First-principles data

[r²SCAN] La2FeOsN5 (P4/mmm, #123): shear modulus μ = 89 GPa, Young's modulus = 236 GPa